Computed values

Li2RhAl (F-43m) by HSE06 (remark: not checked against measurements) => ρ₀λ product (constant mean free path approximation) 9.48 ×10⁻¹⁶ Ω m²
a-InGaZnO4, Zn atom (bonded to 5 O; 3.93 Å from the defect) at an O vacancy (charge 0; the missing O was bonded to 1 In, 1 Ga and 2 Zn; nearest metals Ga at 1.8 Å, In at 2.3 Å, Zn at 2.5 Å, Zn at 2.5 Å and Zn at 3.2 Å) by HSE06 on r2SCAN geometries (remark: such values missed their lab check; a learned potential made the glass; the sign means little, as η is near 1) => ⁶⁷Zn quadrupole coupling constant (C_Q) -15.7 MHz
Ga-Zn-O in the amorphous phase (Ga:Zn at. ratio 1:2), Zn atom (bonded to 4 O at 1.93 to 2.18 Å), defect-free, melt-quenched sample 2 by HSE06 on r2SCAN geometries (remark: such values missed their lab check; a learned potential made the glass) => ⁶⁷Zn quadrupole coupling constant (C_Q) 25.5 MHz
amorphous Ta2O5 with 4.7 OH per 100 Å² of surface, reaction HfCp(NMe2)3 → Hf(C5H5)(NMe2)2* + NMe2* (HfCp(NMe2)3 = (cyclopentadienyl)tris(dimethylamido)hafnium), 1.27 nm² surface unit cell, gas-phase pressure of 10 Pa by transition-state theory on r2SCAN+rVV10 (remark: this method missed its lab check on sticking probabilities; one patch of a glass that a learned potential made; the slab has a lower form; with estimated vibrations) => base-10 logarithm of the Arrhenius A factor for reaction from the adsorbed precursor state in s⁻¹ at 250 °C 13.1, log10 of the forward rate constant from the adsorbed state (s⁻¹) at 250 °C 9.3